DFT results

aqueous [Ge(OH)(H₂O)₃]⁺ ion, seesaw geometry, singlet state | ωB97M-V/SMD//B3LYP-D4 with no outer waters | germanium–hydroxo Wiberg bond order (WBO): 0.82 | smallest Ge–O(water) Wiberg bond index (WBI): 0.24 | max. WBI(Ge–OH2): 0.38